We ran HSE06-D3(BJ)//r2SCAN+rVV10 on isopropanol adsorbed on amorphous SiO2 with 4.1 OH per nm² (1.45 nm² cell) (remark: not checked against measurements; one patch of a glass that a learned potential made; the slab has a lower form) and found that its ΔE$_{ads}$ for the molecularly adsorbed state (negative = stable) is -1.11 eV. We ran RPBE//r2SCAN+rVV10 on a neutral Be atom on Ga's site in clean GaN(000-1)-2×2 with Ga adatoms (1.05 nm² cell) (remark: r2SCAN+rVV10 missed its lab check; may include the trapping of the dopant's carrier; the polar slab has an unscreened field) and found that its segregation energy from the sixth atomic layer to an adatom's place (negative if favourable) is -1.18 eV, its total-energy difference E$_{2nd}$ layer − E$_{6th}$ layer is -0.84 eV and its E$_{seg}$(6→4), negative = favourable is -0.26 eV. When an O atom (bonded to 2 In, 1 Ga and 1 Zn at 1.91 to 2.17 Å) in amorphous mixed oxide of indium, gallium and zinc in the atomic proportions 2:1:1 (quenched, defect-free, sample ID 2) is calculated with HSE06 on r2SCAN geometries (remark: such values missed their lab check; a learned potential made the glass), the ¹⁷O quadrupolar coupling constant C_Q is -3.27 MHz. We ran HSE06//r2SCAN+rVV10 on hydroxylated MgO(111) (13.1 bridging OH/nm²) after OH → Cl exchange at 9.8 sites per nm² (0.92 nm² supercell) (remark: a rebuilt layer, which a real surface needn't reach; this coverage is unstable against its neighbours, or a lower structure was missed) and found that its vacuum level shift relative to the unmodified surface, referenced to the electrostatic potential deep in the slab is 4.33 eV.